Simulation summary

| crystal | case | theory | remark | length of the shortest silicon–nickel bond [Å] | maximum bond distance r_max(Si–Ni) [Å] | length of the Si–Si bond [Å] | Si(surface)-S(adsorbate) bond distance [Å] |
|---|---|---|---|---|---|---|---|
| bare NiSi(010), in the setting Pnma, whose b is the shortest axis | surface Si atom (bonded to 4 Ni and Si, and to S of the adsorbate; level with the adsorbate-free surface's top heavy atom) beside intact adsorbed thiophene, coverage 0.89 per nm² | r2SCAN+rVV10 | the thin slab distorts; the surface is metastable, as it has a lower form | 2.26 | 2.40 | 2.46 | 2.47 |